First-principles data

Co3RuW2 [R-3m], constrained to the Nb2RuCo3 lattice; r2SCAN; spin polarization P close to the Fermi level: -21.56 %; largest local spin magnetic moment μ_spin: 1.681 Bohr magnetons
Ni8CuAu3 [P-6m2]; PBEsol (remark: doubtful); spin polarization P close to the Fermi level: -41.94 %